Computed values

Tungsten replacing carbon (W_{C}) in 4H-carborundum (4H, hexagonal C site, q=+3, 1 unpaired e⁻, W in a vacancy–interstitial-like position, 1·10²⁰ defects per cm³, free-carrier scattering neglected, orientation average) was studied in PBEsol (partly with r2SCAN force constants) + T-matrix and Boltzmann transport (remark: the same calculation in r2SCAN missed its lab check on dopants that give free carriers; the defect's scattering is probably a little low; leaves out scattering by the defect's spin or reorientation; from a small supercell, whose images affect the defect strongly), where its reduction in lattice thermal conductivity at 300 K equals 81 % and its extra thermal resistivity at T = 300 K equals 10 m K/kW.